Ga3AlNP3 in Pmm2 by GFN1-xTB (tight binding) (remark: without LO-TO splitting) -> highest phonon wavenumber at q = 0 (without LO–TO splitting) 419 cm^-1
Pd5Ni in P4/mmm by DFT (PBEsol) (remark: without LO-TO splitting) -> highest phonon wavenumber at q = 0 (without LO–TO splitting) 246 cm^-1